First-principles data

formula, case, method, remark, result
bare Mo(110), "reaction [C7H5O2]* + MoCl5 → Cl* + [C7H5O2]MoCl4* at a full inhibitor layer of benzoic acid (bound by PhCOOH → C7H5O2* + ½ H2; 2.0 per nm²), 1.54 nm² cell", r²SCAN+rVV10, not checked against measurements, reaction energy from the separated reactants to the adsorbed products -2.03 eV
"hydroxylated m-HfO₂(1̄11) (2.3 terminal OH/nm², 2.3 bridging OH/nm²)", "reaction O-H* + Ru(EtCp)2 → O-Ru(EtCp)* + EtCpH (Ru(EtCp)2 = bis(ethylcyclopentadienyl)ruthenium) at a full inhibitor layer of (dimethylamino)trimethylsilane (bound by SiMe3(NMe2) + H* → SiC3H9* + C2H7N; 3.1 per nm²), supercell area 1.31 nm², p_gas = 10 Pa", transition-state theory on rev-vdW-DF2//r²SCAN+rVV10, "not checked against measurements; crowded by its periodic images; from a constrained structure, not a true saddle; the final products' energy is unknown; with estimated vibrations", "log10 of the site-normalized net reaction rate in s⁻¹ at 150 °C, with competing channels neglected -69.3; log10 of the site-normalized net reaction rate in s⁻¹ at 250 °C, with competing channels neglected -56.3; log10 of the site-normalized net reaction rate in s⁻¹ at 350 °C, with competing channels neglected -47.4"
"NiAl (110), bare", "MoOCl4 adsorbed, supercell area 0.92 nm², p_gas = 10 Pa", transition-state theory on optB88-vdW//r²SCAN+rVV10, not checked against measurements, "log₁₀ of the equilibrium fractional surface coverage of the undissociated molecule at 250 °C, reactions excluded 0.0"
"TiN (100), bare", "reaction Mo(CO)6 → Mo(CO)5* + CO* at a full inhibitor layer of thiophene (bound by thiophene → C4H3S* + ½ H2; 3.9 per nm²), supercell area 1.78 nm², p_gas = 10 Pa", transition-state theory on rev-vdW-DF2//r²SCAN+rVV10, "not checked against measurements; from a constrained structure, not a true saddle; its electronic state is in doubt; the inhibitors move aside, over an unknown barrier; with estimated vibrations", log10(k/s⁻¹) from the adsorbed state at 250 °C -15.1
"model of the native oxide film on cobalt, wurtzite CoO(0001) with bridging OH at a surface density of 5.7 nm⁻²", "full inhibitor layer of bis(dimethylamino)dimethylsilane (bound by SiMe2(NMe2)2 + H* → SiC4H12N* + C2H7N), in-plane cell area 1.40 nm², areal density of 2.8 molecules/nm²", rev-vdW-DF2//r²SCAN+rVV10, r2SCAN+rVV10 missed its lab check on layers' densities and losses; this form may be reached only by further steps; this method nearly closes the oxide's gap, average reaction energy per molecule -0.91 eV
a-SiO₂ surface covered with fluorine at 4.1 atoms/nm², "reaction F* + MoOCl4 → MoOFCl4* (bound by one of its O in the place of that F), supercell area 1.45 nm², p_gas = 10 Pa", transition-state theory on r²SCAN+rVV10, "this method missed its lab check on sticking probabilities; one patch of a glass that a learned potential made; the product can fall back, so it assumes a further step that takes 1 s; the slab has a lower form; with estimated vibrations", "log10 of the site-normalized net reaction rate in s⁻¹ at 150 °C, with competing channels neglected -15.6; log10 of the site-normalized net reaction rate in s⁻¹ at 250 °C, with competing channels neglected -15.3; log10 of the site-normalized net reaction rate in s⁻¹ at 350 °C, with competing channels neglected -15.1; log10 of the site-normalized net reaction rate in s⁻¹ at 450 °C, with competing channels neglected -14.9"
"hydroxylated hexagonal La2O3(0001), with 10.0 OH per nm²", "tetrakis(dimethylamido)hafnium adsorbed, 1.20 nm² cell", rev-vdW-DF2//r²SCAN+rVV10, "not checked against measurements; includes a rearrangement of the surface; the slab has a lower form; the surface has many forms, and lower ones may exist", non-dissociative adsorption energy (negative if bound) -1.44 eV
"O-precovered Ru(0001) (θ = 0.25 ML, hcp hollows, 2×2 structure)", "tetrakis(tert-butoxo)hafnium adsorbed, surface cell area 1.76 nm²", r²SCAN+rVV10, not checked against measurements; includes a rearrangement of the surface, non-dissociative adsorption energy (negative if bound) -2.30 eV
bare platinum(111), "reaction [C5H4N]* + MoO2Cl2 → Cl* + [C5H4N]MoO2Cl* at a full inhibitor layer of pyridine (bound by pyridine → C5H4N* + ½ H2; 4.2 per nm²), surface cell area 1.67 nm²", optB88-vdW//r²SCAN+rVV10, not checked against measurements; an unconfirmed saddle, transition-state energy relative to the separated reactants 0.92 eV
bare tungsten(110), "reaction MoCl5 → MoCl4* + Cl* at a full inhibitor layer of (dimethylamino)dimethyl(3,3,3-trifluoropropyl)silane (bound by SiMe2(C2H4CF3)(NMe2) → SiC6H13NF3* + CH3*; 1.3 per nm²), less one molecule per cell,, surface cell area 1.48 nm²", r²SCAN+rVV10, an unconfirmed saddle, d(Mo–Cl) of the reacting pair at the TS 2.41 Å; d(Mo–W) of the reacting pair at the TS 3.86 Å; d(Cl–W) of the reacting pair at the TS 3.61 Å
"Si0.5Ge0.5(100)-(2×1), with one H on each dimer atom", "reaction Si-H* + SiH3Cl → Si-SiH3* + HCl, 1.22 nm² cell", HSE06-D3(BJ)//r²SCAN+rVV10, r2SCAN+rVV10 missed its lab check on barriers; one random arrangement of the alloy, reaction barrier from the adsorbed state 1.81 eV; transition-state energy relative to the separated reactants 1.41 eV
"disordered RuO2 layer on Ru(0001), with 3.8 OH per nm² (a model of ruthenium's native oxide)", "reaction RuCpEt(CO)2 → RuC7H5O2* + C2H5* (RuCpEt(CO)2 = dicarbonyl(cyclopentadienyl)(ethyl)ruthenium), 1.57 nm² cell", optB88-vdW//r²SCAN+rVV10, r2SCAN+rVV10 missed its lab check on barriers; its electronic state is in doubt; one patch of a glass that a learned potential made, reaction barrier from the adsorbed state 1.24 eV; transition-state energy relative to the separated reactants 0.15 eV
β-Si3N4(0001) with 6.0 Cl and 6.0 NH per nm², "reaction N-H* + HfCl4 → N-HfCl3* + HCl, 1.50 nm² cell, gas at 10 Pa", transition-state theory on rev-vdW-DF2//r²SCAN+rVV10, this method missed its lab check on sticking probabilities; a lower path may exist; with estimated vibrations, "log10 of the site-normalized net reaction rate in s⁻¹ at 150 °C, with competing channels neglected -40.0; log10 of the site-normalized net reaction rate in s⁻¹ at 250 °C, with competing channels neglected -32.5; log10 of the site-normalized net reaction rate in s⁻¹ at 350 °C, with competing channels neglected -27.3; log10 of the site-normalized net reaction rate in s⁻¹ at 450 °C, with competing channels neglected -23.6"
bare copper(111), "reaction Ru(tmm)(CO)3 → Ru(tmm)(CO)2* + CO* (Ru(tmm)(CO)3 = tricarbonyl(trimethylenemethane)ruthenium) at a full inhibitor layer of imidazole (bound by imidazole → C3H3N2* + ½ H2; 6.1 per nm²), supercell area 1.48 nm², p_gas = 10 Pa", transition-state theory on optB88-vdW//r²SCAN+rVV10, "not checked against measurements; a higher saddle may lie on the way; a product has no bond to the surface, and might desorb; a surface atom is drawn up, over an unknown barrier; from a constrained structure, not a true saddle; with estimated vibrations", log10 of the backward rate constant (s⁻¹) at 250 °C 3.2
hydroxylated wz-ZnO(0001) slab with a bridging OH surface density of 5.6 nm⁻², "reaction [C6H6N]* + HfCl4 → Cl* + [C6H6N]HfCl3 at a full inhibitor layer of aniline (bound by aniline + OH* → C6H6N* + H2O; 4.9 per nm²), less one molecule per cell,, surface cell area 1.44 nm²", r²SCAN+rVV10, not checked against measurements; the polar slab has an unscreened field, ΔEr for non-interacting reactants going to non-interacting products 0.52 eV
bare cobalt(0001), "dicarbonyl(cyclopentadienyl)cobalt adsorbed on a full inhibitor layer of (dimethylamino)trimethylsilane (bound by SiMe3(NMe2) → SiC5H14N* + ½ H2; 2.0 per nm²), less one molecule per cell,, surface cell area 1.47 nm²", r²SCAN+rVV10, -, "shortest adsorbate–surface C–Co distance (C of the adsorbate, Co of the surface) 1.98 Å; height of the precursor's Co relative to the undisturbed layer's topmost non-H atom -3.0 Å; Bader charge of the adsorbate -1.30 e"
bare rhodium(111), "reaction Hf(NMe2)4 → C8H23HfN4* + H* (by C-H scission; Hf(NMe2)4 = tetrakis(dimethylamido)hafnium), supercell area 0.99 nm², p_gas = 10 Pa", transition-state theory on r²SCAN+rVV10, this method missed its lab check on sticking probabilities; crowded by its periodic images; r2SCAN+rVV10's magnetism here may be an artefact, kB T² d ln k/dT for the reaction from the adsorbed state at 250 °C 0.32 eV; log10 of the frequency factor for reaction of the adsorbed molecule in s⁻¹ at 250 °C 13.0; log10(k/s⁻¹) from the adsorbed state at 250 °C 9.8; log10 of the backward rate constant (s⁻¹) at 250 °C 5.5; decadic logarithm of the reaction probability per incident molecule at 250 °C 0.0
Si(110) surface with each topmost Si atom capped by one hydrogen atom, "MoCl5 adsorbed, surface cell area 1.25 nm²", r²SCAN+rVV10, not checked against measurements, non-dissociative adsorption energy (negative if bound) -0.49 eV
clean CoSi₂(111) surface with Si-Co-Si trilayer termination, "reaction HfCl4 → HfCl3* + Cl* at a full inhibitor layer of (dimethylamino)trimethylsilane (bound by SiMe3(NMe2) → SiC5H14N* + H*; 2.7 per nm²), supercell area 1.10 nm², p_gas = 10 Pa", transition-state theory on r²SCAN+rVV10, "not checked against measurements; a surface atom is drawn up, over an unknown barrier; from a constrained structure, not a true saddle; the product can fall back, so it assumes a further step that takes 1 s; the top may be a constrained point on the way into the layer; with estimated vibrations", "log10 of the site-normalized net reaction rate in s⁻¹ at 150 °C, with competing channels neglected -15.2; log10 of the site-normalized net reaction rate in s⁻¹ at 250 °C, with competing channels neglected -13.0; log10 of the site-normalized net reaction rate in s⁻¹ at 350 °C, with competing channels neglected -12.9"
bare c-TaN(100) (distorted), "reaction Mo(PhEt)2 → C16H19Mo* + H* (by C-H scission, on the surface's metal atoms; Mo(PhEt)2 = bis(ethylbenzene)molybdenum), surface cell area 1.54 nm²", r²SCAN+rVV10, this method missed its lab check on barriers; a higher saddle may lie on the way; a structure isn't fully relaxed; the ideal slab's distortion is peculiar to this cell, transition-state energy relative to the separated reactants -0.97 eV
bare C54-TiSi₂(001) slab, "reaction Hf(NMe2)4 → C8H23HfN4* + H* (by C-H scission; Hf(NMe2)4 = tetrakis(dimethylamido)hafnium) at a full inhibitor layer of acetic acid (bound by AcOH → C2H3O2* + H*; 3.2 per nm²), less one molecule per cell,, supercell area 1.57 nm², p_gas = 10 Pa", transition-state theory on rev-vdW-DF2//r²SCAN+rVV10, not checked against measurements; the slab has a lower form; with estimated vibrations, kB T² d ln k/dT for the reaction from the adsorbed state at 250 °C 1.45 eV; log10(k/s⁻¹) from the adsorbed state at 250 °C -0.8; log10 of the backward rate constant (s⁻¹) at 250 °C 12.5; decadic logarithm of the reaction probability per incident molecule at 250 °C -6.7
"TiC (100), bare", "reaction RuO4 → RuO2* + O* + O*, supercell area 1.21 nm², p_gas = 10 Pa", transition-state theory on r²SCAN+rVV10, this method missed its lab check on sticking probabilities; a structure isn't fully relaxed; the path was followed in a higher electronic state, "log10 of the site-normalized net reaction rate in s⁻¹ at 150 °C, with competing channels neglected -4.0; log10 of the site-normalized net reaction rate in s⁻¹ at 250 °C, with competing channels neglected -0.7; log10 of the site-normalized net reaction rate in s⁻¹ at 350 °C, with competing channels neglected 1.6; log10 of the site-normalized net reaction rate in s⁻¹ at 450 °C, with competing channels neglected 3.2"
"amorphous MoO3 with 4.1 OH per nm² (a model of molybdenum's native oxide), carrying the product of Ru(PhEt)(Et-chd) → Ru(PhEt)* + Et-chd", "reaction Ru(PhEt)* + H2 → Ru(H2)* + PhEt, surface cell area 1.46 nm²", r²SCAN+rVV10, "not checked against measurements; a lower path may exist; from a constrained structure, not a true saddle; its electronic state is in doubt; one patch of a glass that a learned potential made; the precursor's own reaction is doubtful", transition-state energy relative to the separated reactants 0.57 eV
"amorphous Ta2O5 with 4.7 OH per nm², carrying the product of O-H* + Ru(acac)3 → O-Ru(acac)2* + Hacac", "H2 adsorbed, supercell area 1.27 nm², p_gas = 10 Pa", transition-state theory on HSE06-D3(BJ)//r²SCAN+rVV10, not checked against measurements; a structure isn't fully relaxed; one patch of a glass that a learned potential made; the slab has a lower form, "log₁₀ of the equilibrium fractional surface coverage of the undissociated molecule at 250 °C, reactions excluded -4.0"